Simulation summary

Task: estimate the transition-state theory on r²SCAN+rVV10 result for the reaction Si2H6 → SiH2(SiH3)* + H* (opening one of the surface's Si-O bonds) on dried a-SiO2 with strained, exposed Si sites and 1.4 free OH/nm² (10 Pa gas pressure, 1.45 nm² cell) (remark: this method missed its lab check on sticking probabilities; a lower, reacted state exists; one patch of a glass that a learned potential made; the product can fall back, so it assumes a further step that takes 1 s; the slab has a lower form).
Answer: lg(r_net / s⁻¹) per site, competing pathways excluded, T = 150 °C -0.1, lg(r_net / s⁻¹) per site, competing pathways excluded, T = 250 °C -0.3, lg(r_net / s⁻¹) per site, competing pathways excluded, T = 350 °C -0.5 and lg(r_net / s⁻¹) per site, competing pathways excluded, T = 450 °C -1.8

Q: What does transition-state theory on optB88-vdW//r²SCAN+rVV10 give for the reaction [CH3S]* + Hf(NMe2)4 → NMe2* + [CH3S]Hf(NMe2)3 (Hf(NMe2)4 = tetrakis(dimethylamido)hafnium) at a full inhibitor layer of methanethiol (bound by MeSH → CH3S* + ½ H2; 6.3 per nm²), less one molecule per cell, on bare (0001) face of ruthenium (10 Pa gas pressure, 1.57 nm² cell) (remark: not checked against measurements; no saddle was found; the products lie above the transition state; with estimated vibrations)?
A: The lg(r_net / s⁻¹) per site, competing pathways excluded, T = 150 °C is -15.1, the lg(r_net / s⁻¹) per site, competing pathways excluded, T = 250 °C is -11.7 and the lg(r_net / s⁻¹) per site, competing pathways excluded, T = 350 °C is -9.4.

Task: estimate the transition-state theory on optB88-vdW//r²SCAN+rVV10 result for the reaction [C4H9S]* + Ru(tmm)(CO)3 → [C4H9S]Ru(tmm)(CO)2* + CO (Ru(tmm)(CO)3 = tricarbonyl(trimethylenemethane)ruthenium) at a full inhibitor layer of butanethiol (bound by BuSH → C4H9S* + ½ H2; 6.1 per nm²) on bare (111) face of copper (10 Pa gas pressure, 1.48 nm² cell) (remark: not checked against measurements; from a constrained structure, not a true saddle; the final products' energy is unknown; with estimated vibrations).
Answer: lg(r_net / s⁻¹) per site, competing pathways excluded, T = 150 °C -85.5, lg(r_net / s⁻¹) per site, competing pathways excluded, T = 250 °C -69.3 and lg(r_net / s⁻¹) per site, competing pathways excluded, T = 350 °C -58.2

Q: What does transition-state theory on rev-vdW-DF2//r²SCAN+rVV10 give for the reaction Hf(MeCp)2Me(OMe) → Hf(MeCp)2(OMe)* + Me* (Hf(MeCp)2Me(OMe) = methoxo(methyl)bis(methylcyclopentadienyl)hafnium) on a-Al2O3 slab with 7.2 surface OH per nm² (10 Pa gas pressure, 2.22 nm² cell) (remark: this method missed its lab check on sticking probabilities; includes a rearrangement of the surface; one patch of a glass that a learned potential made; other bonds change too; the product can fall back, so it assumes a further step that takes 1 s; the slab has a lower form; with estimated vibrations)?
A: The lg(r_net / s⁻¹) per site, competing pathways excluded, T = 150 °C is -13.5, the lg(r_net / s⁻¹) per site, competing pathways excluded, T = 250 °C is -14.5, the lg(r_net / s⁻¹) per site, competing pathways excluded, T = 350 °C is -15.2 and the lg(r_net / s⁻¹) per site, competing pathways excluded, T = 450 °C is -15.7.

Q: What does transition-state theory on rev-vdW-DF2//r²SCAN+rVV10 give for the reaction O-H* + MoCl5 → O-MoCl4* + HCl at a full inhibitor layer of bis(dimethylamino)dimethylsilane (bound by SiMe2(NMe2)2 + H* → SiC4H12N* + C2H7N; 1.7 per nm²) on a-HfO2 slab with 6.7 surface OH per nm² (10 Pa gas pressure, 1.19 nm² cell) (remark: not checked against measurements; from a constrained structure, not a true saddle; includes a rearrangement of the surface; one patch of a glass that a learned potential made; with estimated vibrations)?
A: The lg(r_net / s⁻¹) per site, competing pathways excluded, T = 250 °C is 0.0, the lg(r_net / s⁻¹) per site, competing pathways excluded, T = 400 °C is -0.4 and the lg(r_net / s⁻¹) per site, competing pathways excluded, T = 550 °C is -0.7.

Q: What does transition-state theory on rev-vdW-DF2//r²SCAN+rVV10 give for the reaction N-H* + SiMe2(nOct)(NMe2) → N-SiMe2(nOct)* + HNMe2 (SiMe2(nOct)(NMe2) = (dimethylamino)dimethyl(octyl)silane) on amorphous Si3N4 with 4.3×10¹⁴ cm⁻² NH2 and 4.3×10¹⁴ cm⁻² NH (10 Pa gas pressure, 2.33 nm² cell) (remark: this method missed its lab check on sticking probabilities; its edge-sharing tetrahedra may be unusually reactive; one patch of a glass that a learned potential made; the slab has a lower form)?
A: The lg(r_net / s⁻¹) per site, competing pathways excluded, T = 150 °C is -11.5, the lg(r_net / s⁻¹) per site, competing pathways excluded, T = 250 °C is -10.2, the lg(r_net / s⁻¹) per site, competing pathways excluded, T = 350 °C is -9.4 and the lg(r_net / s⁻¹) per site, competing pathways excluded, T = 450 °C is -8.8.

Task: estimate the transition-state theory on optB88-vdW//r²SCAN+rVV10 result for the reaction [S]* + Mo(MeCp)(CO)2(NO) → [S]Mo(MeCp)(CO)(NO)* + CO (Mo(MeCp)(CO)2(NO) = dicarbonyl(methylcyclopentadienyl)(nitrosyl)molybdenum) at a full inhibitor layer of butanethiol (bound by BuSH → C4H9* + S* + ½ H2; 2.7 per nm²) on bare (110) face of tungsten (10 Pa gas pressure, 1.48 nm² cell) (remark: not checked against measurements; with estimated vibrations).
Answer: lg(r_net / s⁻¹) per site, competing pathways excluded, T = 150 °C -11.4, lg(r_net / s⁻¹) per site, competing pathways excluded, T = 250 °C -10.2 and lg(r_net / s⁻¹) per site, competing pathways excluded, T = 350 °C -9.4